Computed values

formula & space group & system & theory & formation energy [eV per atom] \\
\hline
Lu2Ru & I4/mcm, tetragonal & NSP calculation & PBE & -0.4 \\
NaBaH3 & R-3c, rhombohedral & - & r2SCAN & -0.5 \\
BaLuInO4 & Pnma, orthorhombic & - & r2SCAN & -2.9 \\
Heusler Fe2VAl & - & - & r2SCAN & -0.3 \\